Experiment gives La2Si2O7 (phase not stated) a refractive index of 1.752 (at 589 nm, least principal value). According to r2SCAN meta-GGA, La2Si2O7 in C2/m has an electronic permittivity of 3.17, an ionic permittivity of 7.43, a refractive index of 1.78, a birefringence of 0.082, a reflectance below the gap of 0.079 and an electronic polarisability of 16.2 Å³ per formula unit.